Task: estimate the rev-vdW-DF2 result for surface-bound Mo(N(CH3)2) on molybdenum (321) (remark: this method missed its lab check).
Answer: formation energy referenced to solid Mo and gas-phase CH4, NH3 and H2 0.92 eV

Q: What does optB88-vdW//rev-vdW-DF2 give for tmm adsorbed on Ru(10-15) (tmm: trimethylenemethane) (remark: the same calculation in rev-vdW-DF2 missed its lab check)?
A: The E_f (vs. CH4(g), H2(g)) is 1.92 eV.

Q: What does r2SCAN+rVV10//rev-vdW-DF2 give for CH2CCH on the (0001) surface of cobalt (remark: the same calculation in rev-vdW-DF2 missed its lab check)?
A: The E_f (vs. CH4(g), H2(g)) is 3.22 eV.

Q: What does HSE06 give for substitutional N at the O site in a-InGaZnO with In:Ga:Zn = 2:3:1 (O site, original bond lengths 1.87 Å (Ga), 2.12 Å (In), 2.14 Å (In), Fermi energy at the CBM, relative to ½N2 and ½O2) (remark: a learned potential made the glass; not checked against measurements, and a related check on crystals missed; a single hole may be bound too weakly; one site in one model)?
A: The defect formation energy, q = 0 is 4.62 eV.

Task: estimate the optB88-vdW//rev-vdW-DF2 result for Ta(NH3)I5 adsorbed on the N-terminated (10-11) surface of ε-TaN (remark: the same calculation in rev-vdW-DF2 missed its lab check; some starts fell apart, so it may be short-lived).
Answer: formation energy referenced to solid Ta and gas-phase HI, NH3 and H2 -8.32 eV

Q: What does HSE06 (relaxed in HSE06) give for substitutional Cl on the O site in amorphous Ga-Zn-O (Ga:Zn = 2:1) (at an O site with original bond lengths of 1.82 and 1.84 Å (Ga–O) and 1.95 Å (Zn–O), EF at the CBM, relative to ½Cl2 and ½O2) (remark: a learned potential made the glass; not checked against measurements; one site in one model; includes a lasting rearrangement of the glass)?
A: The defect formation energy, q = +1 is 2.99 eV and the defect formation energy, q = -1 is 3.72 eV.

Task: estimate the HSE06 result for interstitial F in amorphous Ga2O3 (at a site where it rests at charge -1 as a fluoride ion, with F bonded to Ga at 1.89 Å, Ga at 2.07 Å, Fermi level at the conduction band minimum, against ½F2) (remark: a learned potential made the glass; not checked against measurements; one site in one model).
Answer: defect formation energy, q = -1 -3.63 eV

Q: What does rev-vdW-DF2 give for CH2CC adsorbed on the Si-terminated TaSi2(10-12) surface (remark: this method missed its lab check)?
A: The E_f (vs. CH4(g), H2(g)) is 3.42 eV.

Task: estimate the r2SCAN+rVV10//rev-vdW-DF2 result for adsorbed O atom on O-precovered Ir(111), precoverage 5.8 × 10¹⁴ cm⁻² (1.03 nm² surface supercell) (remark: the same calculation in rev-vdW-DF2 missed its lab check on clean surfaces).
Answer: E_f (vs. H2O(g), H2(g)) 0.80 eV and change in adsorption energy relative to the clean surface (positive = weaker binding) 0.38 eV

Task: estimate the rev-vdW-DF2 result for CHCHCHC on the N/Ti-terminated (100) surface of TiN (remark: this method missed its lab check).
Answer: E_f (vs. CH4(g), H2(g)) 6.15 eV

Task: estimate the optB88-vdW//rev-vdW-DF2 result for SiBrCH3 adsorbed on W(110) (remark: the same calculation in rev-vdW-DF2 missed its lab check; some starts fell apart, so it may be short-lived).
Answer: E_form using CH4, SiH4, HBr and H2 gases as references 0.39 eV

Task: estimate the r2SCAN+rVV10//rev-vdW-DF2 result for SiH2OCH3 adsorbed on Si-terminated ZrSi2(021) (axes c < a < b) (remark: the same calculation in rev-vdW-DF2 missed its lab check).
Answer: E_form using CH4, H2O, SiH4 and H2 gases as references -0.96 eV